{"compound": "In2BiSb", "space_group": "I-42d", "method": "r²SCAN+rVV10", "rms displacement along one axis at 298 K (In) [Å]": 0.144, "rms displacement along one axis at 298 K (Bi) [Å]": 0.135, "rms displacement along one axis at 298 K (Sb) [Å]": 0.128}
{"compound": "Cs2HgF4", "space_group": "I4/mmm", "method": "DFT-r2SCAN", "rms displacement along one axis at 298 K (Cs) [Å]": 0.157, "rms displacement along one axis at 298 K (Hg) [Å]": 0.114, "rms displacement along one axis at 298 K (F) [Å]": 0.195}
{"compound": "GaTe (gallium telluride)", "space_group": "#166", "method": "r²SCAN+rVV10", "rms displacement along one axis at 298 K (Ga) [Å]": 0.125, "rms displacement along one axis at 298 K (Te) [Å]": 0.121}
{"compound": "Ba₂BeP₂", "space_group": "#72", "method": "r²SCAN+rVV10", "rms displacement along one axis at 298 K (Ba) [Å]": 0.108, "rms displacement along one axis at 298 K (Be) [Å]": 0.110, "rms displacement along one axis at 298 K (P) [Å]": 0.098}
{"compound": "Eu₅Ru₂O₁₂", "space_group": "#12", "method": "DFT-r2SCAN", "rms displacement along one axis at 298 K (Eu) [Å]": 0.066, "rms displacement along one axis at 298 K (Ru) [Å]": 0.060, "rms displacement along one axis at 298 K (O) [Å]": 0.080}
{"compound": "KV₅Se₈", "space_group": "#8", "method": "DFT-r2SCAN", "rms displacement along one axis at 298 K (K) [Å]": 0.179, "rms displacement along one axis at 298 K (V) [Å]": 0.091, "rms displacement along one axis at 298 K (Se) [Å]": 0.088}
{"compound": "teepleite (Na₂[B(OH)₄]Cl)", "method": "DFT-r2SCAN", "rms displacement along one axis at 298 K (Na) [Å]": 0.126, "rms displacement along one axis at 298 K (H) [Å]": 0.174, "rms displacement along one axis at 298 K (B) [Å]": 0.100, "rms displacement along one axis at 298 K (O) [Å]": 0.117, "rms displacement along one axis at 298 K (Cl) [Å]": 0.117}
{"compound": "SrCaSn₂Te₄", "space_group": "#10", "method": "r²SCAN+rVV10", "rms displacement along one axis at 298 K (Sr) [Å]": 0.109, "rms displacement along one axis at 298 K (Ca) [Å]": 0.117, "rms displacement along one axis at 298 K (Sn) [Å]": 0.137, "rms displacement along one axis at 298 K (Te) [Å]": 0.108}
{"compound": "Sr₂YRuO₆ (strontium yttrium ruthenate)", "space_group": "#14", "method": "DFT-r2SCAN", "rms displacement along one axis at 298 K (Sr) [Å]": 0.088, "rms displacement along one axis at 298 K (Y) [Å]": 0.062, "rms displacement along one axis at 298 K (Ru) [Å]": 0.053, "rms displacement along one axis at 298 K (O) [Å]": 0.090}
{"compound": "CaCu(SeO₃)₂ (calcium copper selenite)", "space_group": "#15", "method": "DFT-r2SCAN", "rms displacement along one axis at 298 K (Ca) [Å]": 0.104, "rms displacement along one axis at 298 K (Cu) [Å]": 0.100, "rms displacement along one axis at 298 K (Se) [Å]": 0.096, "rms displacement along one axis at 298 K (O) [Å]": 0.116}
{"compound": "Ag₂HgSnS₄", "space_group": "#121", "method": "r²SCAN+rVV10", "rms displacement along one axis at 298 K (Ag) [Å]": 0.231, "rms displacement along one axis at 298 K (Hg) [Å]": 0.192, "rms displacement along one axis at 298 K (Sn) [Å]": 0.118, "rms displacement along one axis at 298 K (S) [Å]": 0.156}
{"compound": "Cu₂Cd Laves phase", "space_group": "#194", "method": "DFT-r2SCAN", "rms displacement along one axis at 298 K (Cu) [Å]": 0.096, "rms displacement along one axis at 298 K (Cd) [Å]": 0.099}
{"compound": "MnSeO₄ (manganese selenate)", "space_group": "#62", "method": "r²SCAN+U", "rms displacement along one axis at 298 K (Mn) [Å]": 0.107, "rms displacement along one axis at 298 K (Se) [Å]": 0.083, "rms displacement along one axis at 298 K (O) [Å]": 0.112}
{"compound": "GaMoO₄", "space_group": "#109", "method": "r²SCAN+U", "rms displacement along one axis at 298 K (Ga) [Å]": 0.062, "rms displacement along one axis at 298 K (Mo) [Å]": 0.054, "rms displacement along one axis at 298 K (O) [Å]": 0.070}
{"compound": "AgZnNiF6", "space_group": "C2/c", "method": "r²SCAN+U", "rms displacement along one axis at 298 K (Ag) [Å]": 0.089, "rms displacement along one axis at 298 K (Zn) [Å]": 0.098, "rms displacement along one axis at 298 K (Ni) [Å]": 0.091, "rms displacement along one axis at 298 K (F) [Å]": 0.116}
{"compound": "Ba₂CrMoO₆", "space_group": "#139", "method": "r²SCAN+U", "rms displacement along one axis at 298 K (Ba) [Å]": 0.068, "rms displacement along one axis at 298 K (Cr) [Å]": 0.055, "rms displacement along one axis at 298 K (Mo) [Å]": 0.051, "rms displacement along one axis at 298 K (O) [Å]": 0.075}
{"compound": "K₂MgRuH₆", "space_group": "#164", "method": "DFT-r2SCAN", "rms displacement along one axis at 298 K (K) [Å]": 0.152, "rms displacement along one axis at 298 K (Mg) [Å]": 0.120, "rms displacement along one axis at 298 K (Ru) [Å]": 0.104, "rms displacement along one axis at 298 K (H) [Å]": 0.183}
{"compound": "Mn₂CrV₃(PO₄)₆", "space_group": "#1", "method": "r²SCAN+U", "rms displacement along one axis at 298 K (Mn) [Å]": 0.098, "rms displacement along one axis at 298 K (Cr) [Å]": 0.063, "rms displacement along one axis at 298 K (V) [Å]": 0.066, "rms displacement along one axis at 298 K (P) [Å]": 0.064, "rms displacement along one axis at 298 K (O) [Å]": 0.095}
{"compound": "low-temperature phase MnBi", "space_group": "P63/mmc", "method": "DFT-r2SCAN", "rms displacement along one axis at 298 K (Mn) [Å]": 0.108, "rms displacement along one axis at 298 K (Bi) [Å]": 0.103}
{"compound": "Sr₂MgBiSb", "space_group": "#36", "method": "r²SCAN+rVV10", "rms displacement along one axis at 298 K (Sr) [Å]": 0.125, "rms displacement along one axis at 298 K (Mg) [Å]": 0.120, "rms displacement along one axis at 298 K (Bi) [Å]": 0.105, "rms displacement along one axis at 298 K (Sb) [Å]": 0.119}
{"compound": "HoNiSb", "space_group": "F-43m", "method": "DFT-r2SCAN", "rms displacement along one axis at 298 K (Ho) [Å]": 0.070, "rms displacement along one axis at 298 K (Ni) [Å]": 0.081, "rms displacement along one axis at 298 K (Sb) [Å]": 0.068}
{"compound": "AgBi5Te8", "space_group": "F-43m", "method": "r²SCAN+rVV10", "rms displacement along one axis at 298 K (Ag) [Å]": 0.182, "rms displacement along one axis at 298 K (Bi) [Å]": 0.174, "rms displacement along one axis at 298 K (Te) [Å]": 0.167}
{"compound": "FePt₃O₈", "space_group": "#186", "method": "DFT-r2SCAN", "rms displacement along one axis at 298 K (Fe) [Å]": 0.071, "rms displacement along one axis at 298 K (Pt) [Å]": 0.057, "rms displacement along one axis at 298 K (O) [Å]": 0.075}
{"compound": "Gd3CuSiS7", "space_group": "P63", "method": "DFT-r2SCAN", "rms displacement along one axis at 298 K (Gd) [Å]": 0.085, "rms displacement along one axis at 298 K (Cu) [Å]": 0.104, "rms displacement along one axis at 298 K (Si) [Å]": 0.079, "rms displacement along one axis at 298 K (S) [Å]": 0.086}
{"compound": "LiCoPO₄ (lithium cobalt phosphate)", "space_group": "#15", "method": "r²SCAN+U", "rms displacement along one axis at 298 K (Li) [Å]": 0.124, "rms displacement along one axis at 298 K (Co) [Å]": 0.073, "rms displacement along one axis at 298 K (P) [Å]": 0.063, "rms displacement along one axis at 298 K (O) [Å]": 0.081}
{"compound": "Mg₃Al₁₄O₂₄", "space_group": "#8", "method": "DFT-r2SCAN", "rms displacement along one axis at 298 K (Mg) [Å]": 0.064, "rms displacement along one axis at 298 K (Al) [Å]": 0.058, "rms displacement along one axis at 298 K (O) [Å]": 0.063}
{"compound": "Ca₄MgTe₅", "space_group": "#166", "method": "r²SCAN+rVV10", "rms displacement along one axis at 298 K (Ca) [Å]": 0.108, "rms displacement along one axis at 298 K (Mg) [Å]": 0.131, "rms displacement along one axis at 298 K (Te) [Å]": 0.101}
{"compound": "LaRh3", "space_group": "R-3m", "method": "DFT-r2SCAN", "rms displacement along one axis at 298 K (La) [Å]": 0.097, "rms displacement along one axis at 298 K (Rh) [Å]": 0.097}
{"compound": "K2Mg(CO3)2", "space_group": "R-3m", "method": "DFT-r2SCAN", "rms displacement along one axis at 298 K (K) [Å]": 0.115, "rms displacement along one axis at 298 K (Mg) [Å]": 0.093, "rms displacement along one axis at 298 K (C) [Å]": 0.089, "rms displacement along one axis at 298 K (O) [Å]": 0.114}
{"compound": "RbMn₂Cl₅", "space_group": "#63", "method": "r²SCAN+U+rVV10", "rms displacement along one axis at 298 K (Rb) [Å]": 0.152, "rms displacement along one axis at 298 K (Mn) [Å]": 0.125, "rms displacement along one axis at 298 K (Cl) [Å]": 0.136}
{"compound": "Sc₃GeS₂", "space_group": "#71", "method": "DFT-r2SCAN", "rms displacement along one axis at 298 K (Sc) [Å]": 0.080, "rms displacement along one axis at 298 K (Ge) [Å]": 0.070, "rms displacement along one axis at 298 K (S) [Å]": 0.074}
{"compound": "Ga₂SnTe", "space_group": "#122", "method": "r²SCAN+rVV10", "rms displacement along one axis at 298 K (Ga) [Å]": 0.122, "rms displacement along one axis at 298 K (Sn) [Å]": 0.115, "rms displacement along one axis at 298 K (Te) [Å]": 0.108}